{"formula": "Zn₃Bi₂B₇N₇", "sg": "No. 143", "xc": "HSE06", "computed band gap in the presence of spin-orbit coupling [eV]": 2.35}
{"formula": "ZrGa₆ZnCu₁₆B₈S₃₂", "sg": "No. 5", "xc": "r2SCANh", "computed band gap in the presence of spin-orbit coupling [eV]": 1.66, "ρ [g/cm3]": 4.27, "energy relative to competing phases [meV atom⁻¹]": 26}
{"formula": "SnHf₁₁N₁₆", "sg": "No. 81", "xc": "r2SCANh", "computed band gap in the presence of spin-orbit coupling [eV]": 2.20, "ρ [g/cm3]": 12.59, "energy relative to competing phases [meV atom⁻¹]": 147}
{"formula": "NiHf31O64", "sg": "Cm", "xc": "HSE06", "computed band gap in the presence of spin-orbit coupling [eV]": 2.65}
{"formula": "Zn4PSeSCl", "sg": "I-4", "xc": "HSE06", "computed band gap in the presence of spin-orbit coupling [eV]": 2.62, "energy relative to competing phases [meV atom⁻¹]": 19}
{"formula": "Zn₈P₂SeS₃Br₂", "sg": "No. 81", "xc": "HSE06", "computed band gap in the presence of spin-orbit coupling [eV]": 2.73, "ρ [g/cm3]": 4.31, "energy relative to competing phases [meV atom⁻¹]": 18}
{"formula": "RhGa₁₃In₂O₂₄", "sg": "No. 2", "xc": "r2SCANh", "computed band gap in the presence of spin-orbit coupling [eV]": 2.61}
{"formula": "MgPb₂CaTe₂O₁₂", "sg": "No. 109", "xc": "HSE06", "computed band gap in the presence of spin-orbit coupling [eV]": 1.86}
{"formula": "AlZn₁₂MgLiGeF₃₂", "sg": "No. 1", "xc": "HSE06", "computed band gap in the presence of spin-orbit coupling [eV]": 4.92}
{"formula": "TlSr₇Ag₈SiO₃₂As₇", "sg": "No. 8", "xc": "r2SCANh", "computed band gap in the presence of spin-orbit coupling [eV]": 2.33, "ρ [g/cm3]": 5.63, "energy relative to competing phases [meV atom⁻¹]": 43}
{"formula": "Sb₃₂O₄₇Se", "sg": "No. 1", "xc": "r2SCANh", "computed band gap in the presence of spin-orbit coupling [eV]": 2.90, "ρ [g/cm3]": 5.54, "energy relative to competing phases [meV atom⁻¹]": 30}
{"formula": "Mg₉Sr₂K₁₆NF₃₅", "sg": "No. 44", "xc": "HSE06", "computed band gap in the presence of spin-orbit coupling [eV]": 3.17}
{"formula": "SnCa₇Ge₈F₄₈", "sg": "No. 146", "xc": "HSE06", "computed band gap in the presence of spin-orbit coupling [eV]": 6.19}
{"formula": "Al₃Mg₈Cu₄SiSe₁₆", "sg": "No. 1", "xc": "r2SCANh", "computed band gap in the presence of spin-orbit coupling [eV]": 1.83, "ρ [g/cm3]": 3.97, "energy relative to competing phases [meV atom⁻¹]": 60}
{"formula": "PdHg₄Mg₁₁Te₁₆", "sg": "No. 121", "xc": "HSEsol", "computed band gap in the presence of spin-orbit coupling [eV]": 0.60, "ρ [g/cm3]": 5.11, "energy relative to competing phases [meV atom⁻¹]": 62}
{"formula": "InBe₆Zn₆CuS₁₄", "sg": "No. 146", "xc": "r2SCANh", "computed band gap in the presence of spin-orbit coupling [eV]": 2.76, "ρ [g/cm3]": 3.63, "energy relative to competing phases [meV atom⁻¹]": 60}